Calculated properties

* W2FeSn (I4/mmm): r2SCAN largest local moment 2.94 μ_B, magnetization 0.00 T, abs((N_↑ − N_↓)/(N_↑ + N_↓)) at EF 0.00 %, energy gain of the FM state over the most stable alternative spin configuration -5 meV per magnetic atom
* CuNiRu2O6 (#2): r2SCAN+U largest local moment 1.69 μ_B, magnetization 0.11 T
* Nb2Mn3Al (#194): r2SCAN+rVV10 largest local moment 2.75 μ_B, magnetization 0.00 T, abs((N_↑ − N_↓)/(N_↑ + N_↓)) at EF 0.00 %, energy gain of the FM state over the most stable alternative spin configuration -178 meV per magnetic atom
* CuTaWO7 (#4): r2SCAN+rVV10 largest local moment 0.70 μ_B, magnetization 0.00 T, energy gain of the FM state over the most stable alternative spin configuration -4 meV per magnetic atom
* MnFe4Ga (#65): PBEsol largest local moment 2.42 μ_B, magnetization 0.59 T, abs((N_↑ − N_↓)/(N_↑ + N_↓)) at EF 13 %
* La2NiO5 (#7): r2SCAN+U (remark: the magnetic order is undecided) largest local moment 1.55 μ_B, magnetization 0.11 T, energy gain of the FM state over the most stable alternative spin configuration 0.0 meV per magnetic atom
* zinc-blende CoO (F-43m): r2SCAN+U largest local moment 2.44 μ_B, magnetization 0.00 T, energy gain of the FM state over the most stable alternative spin configuration -72 meV per magnetic atom; vs observed: CoO (NaCl type): ordered moment 3.8 μB (for Co, low temperature, type 2 structure, moment 11.5 deg from [001], neutron diffraction)
* MoF3 (#167): r2SCAN+U+rVV10 largest local moment 1.74 μ_B, magnetization 0.00 T, energy gain of the FM state over the most stable alternative spin configuration -7 meV per magnetic atom; vs observed: ordered moment 3 μB (rhombohedral VF3 type, for Mo, approximate, neutron diffraction)